Calculated properties

2H-LiNbSe₂ [P6₃/mmc]
functional: r2SCAN
in-plane electron effective mass m*_ab: 0.70 m_0
electron effective mass along c: 0.47 m_0

C₂₆H₂₀N₂S₆ [P-1]
functional: r²SCAN+rVV10
effective mass of electrons at an angle of 13° to the crystallographic c axis: 4.5 m_0
electron effective mass m* along a direction tilted 22° from the reciprocal axis b*: 13 m_0
effective mass of conduction electrons along a direction inclined 20° to the reciprocal lattice vector a*: 15 m_0

Sr₄BiPt₄O₁₁ [P-1]
functional: r2SCAN
density of states effective mass for electrons: 1.9 m_0
electron effective density of states (Nc) at room temperature: 6.6e+19 cm^-3
ΔE to next CB (same spin): 0.10 eV
hole mass: 4.2 m_0
hole DOS mass m_dh: 5.7 m_0
300 K effective density of valence-band states N_V: 3.4e+20 cm^-3

ScMg₂SnC [P4/mmm]
functional: r2SCAN
DOS(E_F) (with SOC): 0.45 per eV per atom